With r2SCAN meta-GGA, we obtain for Al2GaMn3 [Cmmm] a compression modulus of 100 GPa.
With r2SCAN+rVV10, we obtain for Ag3(NO3)Se [P213] a compression modulus of 44 GPa.
Calculations on Zr2Th2N3 [C2/m] with r2SCAN meta-GGA yield a compression modulus of 167 GPa.
With r2SCAN+rVV10, we obtain for In4SrLi [Immm] a compression modulus of 41 GPa.
Calculations on AuBi7As8S24 [P1] with r2SCAN+rVV10 yield a compression modulus of 40 GPa.
With r2SCAN meta-GGA, we obtain for Ga3Zr [I4/mmm] a compression modulus of 109 GPa.
With r2SCAN meta-GGA, we obtain for TiMgDy2O6 [P21/c] a compression modulus of 182 GPa.
With r2SCAN meta-GGA, we obtain for La5Al2 [Ibam] a compression modulus of 39 GPa.
With r2SCAN meta-GGA, we obtain for Hf2Ti3Ga4 [P21/c] a compression modulus of 129 GPa.
Calculations on AlNiY [P-62m] with r2SCAN meta-GGA yield a compression modulus of 99 GPa.
Calculations on double perovskite NbScBa2O6 [Fm-3m] with r2SCAN+rVV10 yield a compression modulus of 165 GPa.
With r2SCAN meta-GGA, we obtain for OsRb4O4 [C2/m] a compression modulus of 31 GPa.
Calculations on Sc6Rh5 [Immm] with r2SCAN meta-GGA yield a compression modulus of 125 GPa.
With r2SCAN+D4, we obtain for Sb3Se2 [C2/m] a compression modulus of 27 GPa.
With r2SCAN+U, we obtain for FeO (iron(II) oxide) [I-4m2] a compression modulus of 113 GPa. In the lab, FeO (NaCl type, Fm-3m) shows a bulk modulus of 146 GPa (298 K, nonstoichiometric FexO, independent of x; isothermal, with pressure derivative 4, hydrostatic X-ray compression).
With r2SCAN meta-GGA, we obtain for La5Si3 [I4/mcm] a compression modulus of 54 GPa.
Calculations on NiSnTeO6 [P-31c] with r2SCAN+U yield a compression modulus of 197 GPa.
Calculations on β-germanium diselenide [P21/c] with r2SCAN+rVV10 yield a compression modulus of 14 GPa.
With r2SCAN meta-GGA, we obtain for Y2C2S [C2/c] a compression modulus of 96 GPa.
Calculations on La7Pd3 [P63mc] with r2SCAN meta-GGA yield a compression modulus of 43 GPa.
Calculations on Ga4Co2Mn [R-3m] with r2SCAN meta-GGA yield a compression modulus of 143 GPa.
Calculations on MoTa4C4 [I4/m] with DFT (PBEsol) yield a compression modulus of 299 GPa.
Calculations on Ca2Mg12Pt7 [P-6] with r2SCAN meta-GGA yield a compression modulus of 77 GPa.
Calculations on Ti3SiO [Cmcm] with r2SCAN+rVV10 yield a compression modulus of 186 GPa.
With r2SCAN meta-GGA, we obtain for Ti3MgN4 [C2/m] a compression modulus of 260 GPa.
Calculations on Sc4Al2O [I4/mmm] with r2SCAN+rVV10 yield a compression modulus of 86 GPa.
Calculations on SrBiO5N [Cm] with r2SCAN meta-GGA yield a compression modulus of 48 GPa.
With r2SCAN meta-GGA, we obtain for Zr3ON [R-3] a compression modulus of 195 GPa.
With r2SCAN meta-GGA, we obtain for GaTa3N [Cmcm] a compression modulus of 246 GPa.
Calculations on Sn5Te6 [C2/m] with r2SCAN meta-GGA yield a compression modulus of 34 GPa.
Calculations on CuBa2Si [R3m] with r2SCAN meta-GGA yield a compression modulus of 13 GPa.
Calculations on Ba(OH)2·3H2O [Pnma] with r2SCAN meta-GGA yield a compression modulus of 34 GPa.